At the r²SCAN level, Ni₂Cu₅Sn₄Sb₄ (space group P-3m1, #164) shows a B0 of 90 GPa.